formula & symmetry & case & functional & mean distance to the closest neighbouring atom [Å] & film thickness (nucleus to nucleus) [Å] & smallest interatomic separation [Å] \\
\hline
WAs$_2$ & C2/m & (100) surface, 15.8 Å film & DFT-PBEsol & 2.547 & 14.22 & 2.442 \\